DFT results

Formula	Symmetry	Case	Theory	Computed band-gap energy [eV]	observed
delafossite AgInO2	R-3m	(10-10) surface, 3.8 Å film	WC	0.00	bulk AgInO2 (α, delafossite, R-3m): band gap 1.9 eV
LaSb2	P21/c	(010) surface, 7.3 Å film	HSE	0.00	bulk LaSb2 (Cmce): band gap 0 eV (a metal, no gap)
MnFe7(100) slab	Cmmm, orthorhombic	4.2 Å thick film	HSE	0.00	-
SnPt2S6	C2/m, monoclinic	-	HSE06+D3(BJ)	1.88	-
MgNi2Si2	-	film with its surfaces parallel to the (100) planes, ca. 11 Å thick, in the ordered crystal's own setting	GGA-PBEsol	0.00	-
Hg2AlIn7Sb8Te2	Pm	-	HSE	0.38	-
NaAg11Sb4O16	P2, monoclinic	-	HSE	1.25	-
Cs2In2As2O(010) slab	C2/m, monoclinic	10.8 Å thick film	r²SCAN	1.12	-